Computed values

CdZnW2O8 in P2, monoclinic was studied in GGA-PBEsol, where its shortest bond length from Zn to its first coordination sphere equals 2.051 angstrom and its maximum first-shell bond length around zinc equals 2.298 angstrom.

MgZn2O3 in Cm, monoclinic was studied in r²SCAN, where its shortest bond length from Zn to its first coordination sphere equals 1.970 angstrom and its maximum first-shell bond length around zinc equals 1.994 angstrom.